Computed values

crystal & symmetry & case & lab value & functional & remark & result \\
\hline
AgAsIn$_{2}$Se$_{2}$ & I$\bar{4}$m2 & - & - & r2SCAN+rVV10 & - & elongation ratio of the Wulff shape 1; Wulff shape flatness 1.77; relative area of the most exposed facet family in the Wulff construction 36 %; mean specific surface energy of the Wulff polyhedron 0.48 J/m^2; formation energy E$_{f}$ of 5 nm NPs -0.329 eV/atom; particle sphericity from the Wulff construction 0.875 \\
Zr3S & P42/n & (411) surface & - & DFT (r2SCAN) & - & surface energy per unit area 1.56 J/m^2 \\
wurtzite-kesterite Ag$_{2}$S$_{4}$SiZn & - & - & density 4.366 g/cm³ (monoclinic, calculated from X-ray cell) & r2SCAN+rVV10 & - & volumetric mass density 4.42 g/cm3; decomposition energy (negative if stable) -12 meV/atom; E$_{coh}$ per atom 3.75 eV/atom \\
neptunium tantalum oxide NpTaO$_{4}$ & C2/c & - & - & DFT (r2SCAN) & - & mean atomic volume 13.3 Å³/atom \\
Mg3Zr3N & Fd-3m & (110) surface & - & r2SCAN+rVV10 & - & surface energy per unit area 1.51 J/m^2 \\
AgMg2GaS4 & I-42m & - & - & r2SCAN+rVV10 & - & heat of formation -1.14 eV/atom \\
As$_{2}$Ge$_{2}$O$_{7}$ & P$\bar{1}$ & - & - & hybrid DFT (HSE06) & - & calculated direct gap E$_{g}$^dir 5.45 eV; calculated E$_{gap}$ with SO coupling 5.43 eV; volumetric mass density 3.38 g/cm3; decomposition energy (negative if stable) 40 meV/atom \\
magnesium cadmium telluride MgCdTe$_{2}$ & I$\bar{4}$2d & (1 1 0) surface plane & - & r2SCAN+rVV10 & - & IP 5.85 eV \\
AlGeTe & R$\bar{3}$m & - & - & r2SCANh & - & calculated band gap 1.37 eV \\
mercury cadmium selenide HgCd$_{3}$Se$_{4}$ & P$\bar{4}$m2 & - & - & DFT (PBEsol) & - & total magnetic moment per atom 0.00 μB per atom \\
CaO$_{3}$Sb (01$\bar{1}$2) surface & R3 & - & - & DFT (r2SCAN) & - & surface energy per unit area 0.66 J/m^2 \\
Cu2BeSnTe4 & I-42m & (112) surface & - & the study of adsorption in HSE06+D4 (starting from r2SCAN+rVV10's structures) & on one of two sides that nearly tie & E$_{ads}$(O) from HSE06+D4 0.75 eV; HSE06+D4 adsorption energy difference (O minus S) 0.616 eV \\
indium aluminum arsenide In$_{3}$AlAs$_{4}$ & P$\bar{4}$3m & (1 0 0) surface plane & - & r2SCAN+rVV10 & - & surface energy per unit area 0.92 J/m^2 \\
As$_{12}$Be$_{8}$P$_{4}$Si$_{7}$W & P1 & - & - & DFT (r2SCAN) & - & volumetric mass density 4.12 g/cm3; decomposition energy (negative if stable) 87 meV/atom; E$_{coh}$ per atom 3.96 eV/atom \\
Ca3Be2Si4 & C2/m & - & - & DFT (r2SCAN) & - & shear modulus 59 GPa; tensile modulus 138 GPa \\
potassium lutetium oxide KLuO$_{2}$ & R$\bar{3}$m & - & - & r2SCAN+rVV10 & - & shear modulus 63 GPa; tensile modulus 157 GPa \\